Simulation summary

crystal  symmetry  case  theory  frequency ω at which the normalized cumulative κL reaches 50% [cm⁻¹]  frequency ω at which the normalized cumulative κL reaches 90% [cm⁻¹]
KSbSeS  P-1, no. 2  for T = 300 K  r²SCAN+rVV10  30  115
BaSrTeSe  R3m, no. 160  for T = 300 K  r²SCAN+rVV10  52  97
MgHfIrAl  F-43m, no. 216  for T = 600 K  r2SCAN  65  116
La3MnGaSe7  P63, no. 173  for T = 600 K  r²SCAN+rVV10  29  74
NdEr3S6  P21/m, no. 11  for T = 300 K  r2SCAN  43  101
GaSnMoO6  P42nm, no. 102  for T = 600 K  r²SCAN+U  84  235
MnZrTe3  P21/m, no. 11  for T = 300 K  r²SCAN+rVV10  35  108
SrPtRuO6  P312  at 600 K  r2SCAN  62  159